Simulation summary

With PBEsol, we obtain for monoclinic (P21/c) HfO2 (clamped to the polar phase's (101) plane at -3% biaxial strain, in its own lowest orientation) (remark: not checked against measurements; the monoclinic phase is strongly distorted) a shortest edge of the pseudocubic cell of 4.867 Å, a middle edge of the pseudocubic cell of 5.196 Å and a longest edge of the pseudocubic cell of 5.463 Å.
With r2SCAN, we obtain for an O vacancy near the interface of Hf0.5Zr0.5O2 on SiO2 on Si(001) (3.7 Å into the amorphous Hf0.5Zr0.5O2 from interface 3, the second interface of SiO2 with Hf0.5Zr0.5O2, at a site bonded to 2 Hf + 1 Zr) (remark: one site in one model; a metastable level in HSE06; not converged with the cell's size; a lower structure may be missing; the same calculation in HSE06 missed its lab check) a transition level above valence band of Si (+2/+1) of 0.34 eV.
Calculations on the gas-phase reaction YCl3(NH3) → YCl3 + NH3 with a collision-limit estimate on CCSD(T)//PBE0-D3(BJ) (remark: not checked against measurements) yield a log10 of an upper bound on the high-pressure rate constant in s⁻¹ (200 °C) of 1.0, a log10 of an upper bound on the high-pressure rate constant in s⁻¹ (300 °C) of 3.8 and a log10 of an upper bound on the high-pressure rate constant in s⁻¹ (400 °C) of 5.7.
With r2SCAN, we obtain for S replacing O (S(O)) in monoclinic ZrO2 (P21/c, no. 14) (O site with Zr coordination number 3 and average bond distance 2.09 Å, supercell moment 0 μB for charge +2, 1 μB for charge +1) (remark: it has rearranged away from the named sites; one charge is never the lowest (negative U); such energies were too low in their lab check) a vertical emission energy if radiative (electron capture at charge +2) of 0.38 eV.
With HSE06, we obtain for interstitial C near the SiO2/4H-SiC interfaces on both polar faces (0.6 Å into the amorphous SiO2 from interface 2, the C face, (000-1), of 4H-SiC against SiO2, bonded to 1 C + 2 O at charge +2, bonded to 1 C + 1 H + 1 O + 1 Si at charge -2) (remark: one site in one model; shallow levels aren't counted; includes a wider rearrangement of the stack) a stable charge with the Fermi level at the VBM of 4H-SiC of 2 e and a stable charge with the Fermi level at the CBM of 4H-SiC of 0.00 e.
Calculations on a Ga DB backed by three N atoms near the GaN(1-100)/Si3N4 interface (0.7 Å into the GaN from interface 1, total charge 0, reaction: Ga• + H2 → Ga-H + H) with RPBE (remark: one path at one site in one model; the end was held apart, and is no minimum; not checked against measurements) yield a reaction energy (final less initial state) of 1.28 eV.
Calculations on Ia-3 In2O3 containing 1.9×10²¹ Ge atoms/cm³ in place of 6.25% of the In atoms (neutral dopants periodically arranged on sites of symmetry -3 with 6-fold oxygen coordination, undoped lattice constants from r2SCAN, SOC omitted) with HSE06 on r²SCAN geometries (remark: not checked against measurements; another form is close in energy, and other methods may prefer it) yield a Fermi level above the conduction band edge (undoped host with as many electrons in rigid bands) of 1.708 eV and a density of states at the Fermi level (undoped host with as many electrons in rigid bands) of 2.3e+21 per eV per cm³.
Calculations on Ga replacing As (Ga(As)) in As2Se3 (C2/m, no. 12) (at the 4i position with 6 Se nearest neighbours at 2.68 Å on average) with r²SCAN+rVV10 with HSE06 band edges (remark: a charge may not be stable; a further charge may be stable; this method missed its lab check) yield a highest stable charge of 0.00 e.
With r²SCAN+rVV10, we obtain for antipolar orthorhombic (Pbca) Hf0.5Zr0.5O2 with Al on 12.5% of the cation sites, Ce on 6.25% of the cation sites and compensating vacancies on 3.12% of the O sites (stress-free, one quasi-random Hf13Zr13Al4Ce2O62 cell) (remark: not checked against measurements) a shortest edge of the pseudocubic cell of 5.014 Å, a middle edge of the pseudocubic cell of 5.055 Å and a longest edge of the pseudocubic cell of 5.198 Å.
Calculations on the aqueous conversion of [Co(C2H2O2S)(H2O)4] (octahedral, quartet, ligand bound by 1 carboxyl O and 1 thiol S) to [Co(C2H2O2S)(H2O)5] (octahedral, quartet, ligand bound by 1 thiol S) (balanced by liquid water; ligand, in any protonation state: thioglycolate) with ωB97M-V/SMD//B3LYP-D4 with no outer waters (remark: not checked against measurements) yield a standard Gibbs energy change at 25 °C of 32.8 kJ/mol.
Calculations on Ge-doped t-Hf0.5Zr0.5O2 (P42/nmc, 9.38% Ge on cation sites) (zero pressure, one Zr15Hf14Ge3O64 SQS) with LDA (remark: the same calculation in r2SCAN+rVV10 missed its lab check; functionals disagree widely) yield a mean static permittivity (at fixed strain) of 30.8, a lowest principal static permittivity (at fixed strain) of 27.0, a middle principal static permittivity (at fixed strain) of 29.0 and a highest principal static permittivity (at fixed strain) of 36.4.
Calculations on an O dangling bond (backed by one Si) near the interface of SiO2 on Si0.75Ge0.25(001) strained to Si (5.3 Å into the amorphous SiO2 from interface 1, total charge 0, reaction: O-H → bare O + H on a nearby anion) with HISS + transition-state theory with a kT/h prefactor (remark: one path at one site in one model; not checked against measurements) yield a log10 of the zero-point-corrected forward rate per second (at 125 °C) of -25.0, a log10 of the zero-point-corrected forward rate per second (at 400 °C) of -9.3, a log10 of the zero-point-corrected reverse rate per second (at 125 °C) of 7.6 and a log10 of the zero-point-corrected reverse rate per second (at 400 °C) of 10.0.
Calculations on a surface O atom (bonded to H and Si, and to Ta of the adsorbate; level with the adsorbate-free surface's top heavy atom) beside the adsorbed product of the step O-TaCl4* + SiH4 → O-TaHCl3* + SiH3Cl (earlier: TaCl5 binds at O-H and loses Cl as HCl) on α-cristobalite SiO2(101) with 4.9 single silanols per nm² (coverage 0.61 per nm²) with r²SCAN ΔSCF on r²SCAN+rVV10 geometries (remark: its lab check passed, but had no case like this; the product may have lower forms) yield a core-level O 1s binding energy (from the vacuum level of the adsorbate-free surface, calibrated to one measured line) of 539.42 eV, a core-level O 1s binding-energy shift (relative to the substrate's own line) of 1.45 eV, an initial-state part of the O 1s shift (relative to the substrate's own line) of 1.34 eV and a final-state (screening) part of the O 1s shift (relative to the substrate's own line) of 0.11 eV.
Calculations on gaseous WOBr4 with PBE0-D3(BJ) yield a dipole moment of 0.70 D, a HOMO energy of -8.02 eV, a calculated HOMO-LUMO gap of 3.07 eV, a zero-point energy of 18.1 kJ/mol, a standard entropy at 298 K of 426 J/(mol K) and a harmonic wavenumber of the strongest infrared band of 276 cm-1.
With r²SCAN+rVV10, we obtain for the band of the antisymmetric deformation of SiH3 bonded to Si (2 modes per cell) at the reacting site after the step Si2H6(g) → Si2H5* + H* (at the two atoms of one dimer (bare Si and bare Si)) on otherwise H-covered Si(001)-2×1 (2.4 nm² cell) (remark: not checked against measurements; this method's intensities are noisy on Si and Ge, and weak ones by twofold or more; the product may have lower forms) an infrared intensity (per cell, field normal to the surface) of 37 km/mol.
Calculations on SiH2Br2(a) → SiHBr2(a) + H(a) on the Si-terminated (110) face of Mo3Si with r²SCAN+rVV10//rev-vdW-DF2 (remark: not checked against measurements) yield a reaction energy (each species adsorbed separately) of 0.23 eV.